LaTeSe₂O [P4/nmm], (001) plane strained biaxially by +2.25% by PBEsol => theoretical band gap 0.00 eV
C₂₂H₂F₁₀O₂S₃ [P1̄] by optB86b-vdW (remark: doubtful: it includes the strain energy of another functional's geometry) => formation energy -0.47 eV per atom
Lu₆As₂Sb₃Bi [C2/m] by PBEsol => density of states within about 0.4 eV of the Fermi level 0.165 states/eV per atom
CsAlSe₃ [Cc] by BEEF-vdW (remark: doubtful: it includes the strain energy of another functional's geometry) => formation energy -0.96 eV per atom
iron diboride [Pmmn] by PBEsol+SOC => density of states within about 0.2 eV of the Fermi level 0.294 states/eV per atom
IrAl₂ [Fm3̄m], uniaxial strain ε = -1% along [111] by LDA => theoretical band gap 0.00 eV
ordered In₀.₂Ga₀.₈P₀.₈Sb₀.₂ [Imm2] by GFN1-xTB (tight binding) => volume 24.0 Å³ per atom
C10H8As3O6V [C2] by HISS (remark: doubtful) => hole mass (harmonic mean over directions) 2.972 m_e
HfTaW₂Ge₂ [P4mm] by LDA => theoretical band gap 0.00 eV
SrLa2SnO6 [R3], +1% biaxial strain in the (0001) plane by HSE06 => volume 15.9 Å³ per atom
krypton [Fm3̄m], under an applied pressure of 1.5 GPa by r2SCAN+D4 => theoretical band gap 8.23 eV [experiment: Kr (solid) at ambient pressure: band gap = 11.6 eV (direct)]
Zr₆RuRh [I4/mmm], (001) plane strained biaxially by -2.4% by r2SCAN => strain normal to the (001) plane 2.990 %